two-atom system of uncharged Li and Cl in free space, lowest electronic state found, classical scattering by the repulsive part of the potential, by centre-of-mass energy by scalar-relativistic CCSD(T) (remark: not checked against measurements) -> momentum-transfer cross section (at 100 eV) 1.49 Å², momentum-transfer cross section (at 300 eV) 0.692 Å², momentum-transfer cross section (at 1000 eV) 0.260 Å²
Σ9 (114)[11̄0] symmetric tilt boundary in fcc Ir by GGA-PBEsol (remark: not checked against measurements; a lower structure may exist; the work of separation may be too high; may not be converged) -> work of separation 5.19 J/m²